PBEsol predicts that LiTaGa2 (P4/mmm) has a net magnetization of 0.0 μB per atom.

r2SCAN gives NaSrAg (Cmcm) a net magnetization of 0.0 μB per atom.

r2SCAN predicts that LiAlSiC2 (P2_1/c) has a net magnetization of 0.0 μB per atom.

r²SCAN+rVV10 gives Pb2(BF4)F3 (P-1) a net magnetization of 0.0 μB per atom.